r2SCAN molecular dynamics predicts that the S recoil in tungsten disulfide (WS2) (2H polytype, bonded to 3 W, 150-atom cell at 0 K, at r2SCAN+rVV10's lattice, kicked about 3° off [0001], 47° from pointing at a bonded neighbour, on a line that passes 0.2 Å from the S atom 3.1 Å ahead, one trajectory after a recoil of 35.7 eV) (remark: may be off, as a trajectory didn't conserve energy well) has a time of the highest potential energy of 153.7 fs, a distance of the struck atom from its site (at the highest potential energy) of 2.06 Å, a closest S-S approach in the cell of 1.48 Å, a closest S-W approach in the cell of 1.70 Å and a closest W-W approach in the cell of 2.13 Å.